* MgB7 (space group Imma, no. 74), (010) surface plane, terminated by B over B and 3 B, from the bulk band edges: hybrid DFT (HSE06) CBM depth below vacuum 2.91 eV
* half-Heusler ThPtSn, (100) surface plane, terminated by Pt over ThSn, from the bulk band edges: hybrid DFT (HSE06) CBM depth below vacuum 3.59 eV
* diamond-cubic Ge (space group Fd-3m), Ga on Ge's site next to Si on Ge's site: hybrid DFT (HSE06) total magnetic moment in charge state -1 0 Bohr magnetons
* CaZn(CO3)2 (space group R-3, no. 148), Li substituting for Ca (Li_Ca): r2SCAN with HSE06 band edges (remark: further charges may be stable) no. of unpaired electrons for defect charge 0 1, no. of unpaired electrons for defect charge -1 0.00
* LaYZn2As2O2 (space group P4mm, no. 99), F substituting for O (F_O): hybrid DFT (HSE06) (+1/0) donor level above the valence band 1.57 eV, (+1/0) donor level below the conduction band 0.00 eV
* Ag2CuAsO4 (space group P1, no. 1), N substituting for O (N_O), Wyckoff position 1a (0.09, 0.26, 0.26): hybrid DFT (HSE06) (0/−1) acceptor level above the valence band 0.82 eV, (0/−1) acceptor level below the conduction band 0.28 eV
* Nb8Ru (space group I4/mmm), (100) surface, ending in 3 Nb over Nb2Ru: DFT (r2SCAN) vacuum work function 3.69 eV
* 1T-ZrS2, O substituting for S (O_S), optimal growth conditions for forming the defect: r2SCAN+rVV10 with HSE06 band edges formation energy (charge 0, Fermi level at VBM) 0.70 eV
* NbFe6Ge6 (space group P6/mmm, no. 191), (0001) surface plane, terminated by a half-occupied layer of Ge over Ge: DFT (r2SCAN) surface energy 1.23 J m-2
* CsAuCl4 (space group C2/c, no. 15), (001) surface plane, terminated by a half-occupied layer of Cs over Cl, from the bulk band edges: r2SCAN+rVV10 ionization potential 6.49 eV
* GaS (space group P-6m2, no. 187), Br substituting for S (Br_S), 2i site at (2/3, 1/3, 0.15): r2SCAN+rVV10 with HSE06 band edges no. of unpaired electrons for defect charge +1 0.00, no. of unpaired electrons for defect charge 0 1, no. of unpaired electrons for defect charge -1 0.00
* TaMnGe (space group P-62m, no. 189), Mn–Ta exchange defect, charge: 0: DFT (r2SCAN) energy required to interchange two atoms on nearby lattice sites 1.10 eV
* IrSb2 (space group P2_1/c, no. 14), (100) surface plane, terminated by Sb over Ir, from the bulk band edges: DFT (r2SCAN) CBM depth below vacuum 4.26 eV
* rock-salt RbH (space group Fm-3m), K on Rb's site: r2SCAN+rVV10 with HSE06 band edges (remark: further charges may be stable) (+2/0) transition level above the valence band 1.10 eV, (+2/0) transition level below the conduction band 2.80 eV
* NaAlSiO4 (space group Pca21), Na vacancy, site 4a at 0.02 0.05 0: hybrid DFT (HSE06) (remark: further charges may be stable) (0/−1) acceptor level above the valence band 0.70 eV, (0/−1) acceptor level below the conduction band 5.82 eV
* K2NiF4-type Ba2ZrO4, interstitial Zr (Zr_i): DD-RSH-CAM (+4/+2) transition level above the valence band 4.80 eV, (+4/+2) transition level below the conduction band 1.13 eV
* hexagonal La2O3 (space group P-3m1, no. 164), Ni_i diffusion, q=0: hybrid DFT (HSE06) migration barrier within the (0 0 1) plane 0.82 eV
* CeNCl (space group R-3m): hybrid DFT (HSE06) theoretical bandgap in the monolayer limit 2.20 eV
* Cs2HfF6 (space group P-3m1, no. 164), Sr substituting for Cs (Sr_Cs): r2SCAN with HSE06 band edges (remark: further charges may be stable) (+1/0) donor level above the valence band 7.47 eV, (+1/0) donor level below the conduction band 2.11 eV
* Sr3CaSn4O12 (space group Pm, no. 6), (010) surface plane, terminated by SrCaO2 over O, from the bulk band edges: hybrid DFT (HSE06) ionization potential 5.53 eV
* WBe22 (space group Fd-3m), (100) surface, ending in half a plane of Be over Be: DFT (r2SCAN) tensile surface stress τ averaged over in-plane directions 2.2 N/m
* rutile TiO2, Ti-vacancy-assisted migration of Ti-site La, q=-5: DFT (r2SCAN) (remark: The guest and the vacancy have formal charges of one sign, so they may repel, and be kept together only by the definition; this method missed its lab check) migration barrier in all three dimensions 2.07 eV
* Ba3Sn2O7 (space group I4/mmm, no. 139), K substituting for Ba (K_Ba), 4e site (0, 0, 0.19): r2SCAN with HSE06 band edges (remark: further charges may be stable) (0/−1) acceptor level above the valence band 0.77 eV, (0/−1) acceptor level below the conduction band 2.77 eV
* Sr2Rh4PtB4 (space group Fmmm), (111) surface, ending in Rh over Sr and, on the other side, ending in Sr over B: DFT (r2SCAN) surface energy γ̄ (mean of top and bottom surfaces) 1.75 J m-2, average of the principal surface stresses (mean of both faces, tension positive) 1.7 N/m
* Ba2ScO3F (space group I4mm, no. 107), vacant Ba site (Va_Ba), Wyckoff 2a (0, 0, 0), at the chemical potential limit that most favors the defect: r2SCAN with HSE06 band edges formation energy (charge +2, Fermi level at VBM) 3.66 eV, formation energy (charge 0, Fermi level at VBM) 4.32 eV, formation energy (charge -1, Fermi level at VBM) 4.41 eV, formation energy (charge -2, Fermi level at VBM) 5.36 eV
* Mn3Co (space group Immm, no. 71), (011) surface plane, terminated by a half-occupied layer of Mn over Mn and Co: DFT (r2SCAN) vacuum work function 3.90 eV
* 2H-WSe2 (space group P6_3/mmc, no. 194), Br substituting for Se (Br_Se): hybrid DFT (HSE06) E_ZPL (hole capture, initial charge 0) 1.28 eV, Franck–Condon shift for hole capture at charge 0 0.07 eV, luminescence band maximum for radiative capture of a hole by the defect with charge 0 1.22 eV, full width at half maximum of the emission band at 300 K for hole capture at charge 0 0.14 eV
* TaxZr1−xIr3 (x = 0.75) (space group Pm-3m, no. 221), randomly substituted solid solution: DFT (r2SCAN) alloy mixing energy E_mix -9.0 meV per atom, regular-solution interaction parameter -0.192 eV per shared site, theoretical density 20.39 g/cc, V/V_Vegard − 1 0.0 %
* Mg3VO4 (space group Cmmm, no. 65), (241) surface plane, terminated by Mg3VO4 over Mg3VO4: r2SCAN+U height of occupied surface states above the valence-band maximum (VBM) 0.38 eV, unoccupied surface-state position below the conduction band edge 1.45 eV, tensile surface stress τ averaged over in-plane directions 0.8 N/m
* GdCu4In (space group F-43m, no. 216), (100) surface plane, terminated by a half-occupied layer of Gd over 2 Cu: DFT (r2SCAN) vertical relaxation of surface gadolinium (negative towards the centre of the slab) -0.19 angstrom
* Dy(SeO3)Cl (space group Pnma, no. 62), neutral vacant Se site (Va_Se), at the Se-rich extreme: DFT (r2SCAN) formation enthalpy 5.74 eV
* m-ZrO2, Ca–Ca defect pair (Ca_Zr–Ca_Zr): PBE0 (remark: the host may rearrange around Ca_Zr–Ca_Zr(0); the host may rearrange around Ca_Zr–Ca_Zr(-1)) (0/−1) acceptor level above the valence band 1.20 eV